Calculations on the band of the antisymmetric C-H stretch of CH3 bonded to Si (6 modes per cell) at the reacting site after the step O-H* + SiMe3Cl → O-SiMe3* + HCl on a-SiO₂ (4.1 OH/nm²) (simulation cell of 1.5 nm²) with PBEsol (remark: one small patch, and a learned potential made the glass; the product may have lower forms) yield a mean length of the stretching bonds of 1.104 Å.
Calculations on the band of the Si-H stretch of SiH bonded to three Si (one mode per cell) at the reacting site before the step Si-H* + AlMe3 → Si-AlMe2* + CH4 on Si(100)-(2×1), with one H on each dimer atom (1.2 nm² cell) with PBEsol yield a mean length of the stretching bonds of 1.506 Å.